Calculated properties

Formula  Space group  System  Functional  Calculated VBM–CBM gap [eV]
triclinic C2BrNO  #2  under 3 GPa  SG4  2.5